DFT results

Mn3ScSi (Pm)
functional: DFT-r2SCAN
net magnetization: 0.08 μ_B/atom

FeZnOCl3 (Pmmn)
functional: r2SCAN+U+rVV10
ρ: 3.40 g/cm3
energy above the convex hull of competing phases: 15 meV per atom

Sr3BiO5 (P1)
functional: DFT-r2SCAN
ρ: 5.92 g/cm3
energy above the convex hull of competing phases: 31 meV per atom
atomisation energy per atom: 4.85 eV/atom

Sc2Ge2Te5 (R-3m)
functional: r2SCAN+rVV10
volume: 29.6 Å3/atom

Ga2GeTe4 (Cm)
functional: r2SCAN+rVV10
net magnetization: 0.00 μ_B/atom

Rh2S3 (R-3c)
functional: r2SCAN+rVV10
net magnetization: 0.00 μ_B/atom

CuAl2SiTe6 (C2)
functional: PET-MAD, harmonic, on a structure that the potential relaxed and DFT didn't
lowest Γ-point optical phonon frequency from a machine-learned potential (negative if imaginary): 7 1/cm
MLIP highest zone-center phonon frequency without the non-analytical correction: 381 1/cm
lowest cell-doubling zone-boundary phonon frequency (MLIP, imaginary modes shown as negative): 2 1/cm
frequency of the most unstable phonon mode with a machine-learned interatomic potential (negative, or 0 if all modes are stable): 0 1/cm
upper limit of the phonon spectrum predicted by an ML potential: 384 1/cm
⟨ω_ph⟩ (ML potential): 159 1/cm

MgV2O3 (I4/mmm)
functional: r2SCAN+U
E(lowest collinear) − E(spin spiral): 15.2 meV per magnetic atom
twist rate of the spin spiral: 850 ° per nm
real-space periodicity of the spiral magnetic order: 4 Å
angular deviation δθ from collinearity for the nearest twisted spin pair in the magnetic spiral: 90 deg

Cd6Tl3CsTe8 (P-3m1), (02-21) facet
functional: r2SCAN+rVV10
γ_surf: 0.29 J/m2

CoCrLaSi2 (P4/nmm)
functional: DFT-r2SCAN
maximum magnetic moment on an individual atom: 3.06 μ_B
J_s: 0.00 T
spin polarization ratio at the Fermi energy (absolute value): 0.00 %
energy gain of the FM state over the most stable alternative spin configuration: -109 meV per magnetic atom

NbSiO4 (P1)
functional: DFT-r2SCAN
ρ: 3.69 g/cm3
energy above the convex hull of competing phases: 40 meV per atom
atomisation energy per atom: 6.61 eV/atom
total DOS at the Fermi energy: 0.05 per eV per atom

SrV2O5 (Cccm)
functional: r2SCAN+U
shear modulus G: 39 GPa
Young's modulus: 102 GPa